Simulation summary

## Cu4HfSc (F-43m, No. 216)
r²SCAN results
Fermi-level DOS projected onto Sc 3d orbitals (per eV per Sc atom): 1.00
Fermi-level DOS projected onto Hf 5d orbitals (per eV per Hf atom): 1.46
Fermi-level DOS projected onto Cu 3d orbitals (per eV per Cu atom): 0.19

## GaP2S3Y6 (C2/m, No. 12)
r²SCAN results
ρλ along the worst axis: 34.6 ×10⁻¹⁶ Ω m²